First-principles data

1. oxygen interstitial (O_i) in low-density amorphous InGaZnO4, density 4.75 g/cc, at a site where it rests at charge 0 as a peroxide ion, with O bonded to Zn at 2.01 Å, In at 2.25 Å, and O bonded to Ga at 1.90 Å, In at 2.27 Å: HSE06 (relaxed in HSE06) (remark: a learned potential made the glass; not checked against measurements, and a related check on crystals missed; one site in one model; includes a lasting rearrangement of the glass; a lower form of another sort isn't counted) acceptor level (0/−1) below E_c 0.60 eV, double acceptor level (−1/−2) below E_c 1.43 eV, acceptor level (0/−1) above E_v 2.02 eV, double acceptor level (−1/−2) above E_v 1.19 eV